First-principles data

* an isolated pair of neutral K and Pb atoms, lowest electronic state found, head-on collision, by centre-of-mass energy: scalar-relativistic PBE0 (remark: not checked against measurements; lacks spin-orbit coupling, which matters here) apsis of the collision at 1 eV 2.353 Å, apsis of the collision at 3 eV 2.154 Å, apsis of the collision at 10 eV 1.816 Å, apsis of the collision at 30 eV 1.500 Å, apsis of the collision at 100 eV 1.166 Å
* an isolated pair of neutral Ru and Ba atoms, lowest electronic state found, head-on collision, by centre-of-mass energy: scalar-relativistic LDA (remark: not checked against measurements) apsis of the collision at 1 eV 1.745 Å, apsis of the collision at 3 eV 1.698 Å, apsis of the collision at 10 eV 1.589 Å, apsis of the collision at 30 eV 1.425 Å, apsis of the collision at 100 eV 1.196 Å, apsis of the collision at 300 eV 0.969 Å
* an isolated pair of neutral N and Au atoms, lowest electronic state found, head-on collision, by centre-of-mass energy: scalar-relativistic LDA (remark: not checked against measurements) apsis of the collision at 1 eV 1.425 Å, apsis of the collision at 3 eV 1.371 Å, apsis of the collision at 10 eV 1.253 Å, apsis of the collision at 30 eV 1.090 Å, apsis of the collision at 100 eV 0.874 Å, apsis of the collision at 300 eV 0.676 Å
* an isolated pair of neutral P and Pd atoms, lowest electronic state found, head-on collision, by centre-of-mass energy: scalar-relativistic Hartree-Fock (remark: not checked against measurements) apsis of the collision at 1 eV 1.828 Å, apsis of the collision at 3 eV 1.693 Å, apsis of the collision at 10 eV 1.474 Å, apsis of the collision at 30 eV 1.249 Å, apsis of the collision at 100 eV 1.003 Å, apsis of the collision at 300 eV 0.785 Å
* single gas-phase pair of neutral Be and S atoms, b = 0 trajectory on the lowest electronic state found, as a function of relative translational energy: scalar-relativistic MP2 (remark: not checked against measurements) apsis of the collision at 1 eV 1.322 Å, apsis of the collision at 3 eV 1.264 Å, apsis of the collision at 10 eV 1.131 Å, apsis of the collision at 30 eV 0.923 Å, apsis of the collision at 100 eV 0.633 Å, apsis of the collision at 300 eV 0.4327 Å
* an isolated pair of neutral S and Te atoms, lowest electronic state found, head-on collision, by centre-of-mass energy: scalar-relativistic r2SCAN (remark: not checked against measurements) apsis of the collision at 1 eV 1.769 Å, apsis of the collision at 3 eV 1.709 Å, apsis of the collision at 10 eV 1.575 Å, apsis of the collision at 30 eV 1.378 Å, apsis of the collision at 100 eV 1.092 Å, apsis of the collision at 300 eV 0.824 Å
* single gas-phase pair of neutral Na and Co atoms, b = 0 trajectory on the lowest electronic state found, as a function of relative translational energy: scalar-relativistic MP2 (remark: not checked against measurements) apsis of the collision at 1000 eV 0.4174 Å
* single gas-phase pair of neutral B and Pb atoms, b = 0 trajectory on the lowest electronic state found, as a function of relative translational energy: scalar-relativistic PBE0 (remark: not checked against measurements; lacks spin-orbit coupling, which matters here) apsis of the collision at 1 eV 1.669 Å, apsis of the collision at 3 eV 1.569 Å, apsis of the collision at 10 eV 1.378 Å, apsis of the collision at 30 eV 1.145 Å, apsis of the collision at 100 eV 0.874 Å